[r²SCAN on HSE06 geometries] monoclinic ZrO2, vacancy–vacancy defect pair (V(O)–V(O)), charge +1, spin 1/2, on the O site with 4 Zr at a mean 2.21 Å and the O site with 3 Zr at a mean 2.09 Å, about C1 symmetry, nucleus: Zr with 7 O at 2.06 to 2.27 Å, 3.41 Å from the atom with the most spin (remark: hardly checked against measurements for such a metal; the orbital term is left out, and may be large; the isotropic part lacks core polarization; in a test radical the isotropic part was over 25% off the all-electron value): b(⁹¹Zr) (axial hf coupling, A∥ = a + 2b) = -0.36 MHz
[HSE06] HfZrO4 (space group Pc), vacancy–C defect pair (V(O)–C(O)), polar orthorhombic phase, Hf and Zr in alternate (001) planes, charge +3, spin 1/2, on the O site with 1 Hf and 2 Zr at a mean 2.11 Å and the O site with 2 Hf and 1 Zr at a mean 2.11 Å, about C1 symmetry, nucleus: Zr with 6 O at 2.04 to 2.28 Å and 1 C at 2.27 Å, 2.27 Å from the atom with the most spin (remark: the isotropic part lacks core polarization): b(⁹¹Zr) (axial hf coupling, A∥ = a + 2b) = -7.03 MHz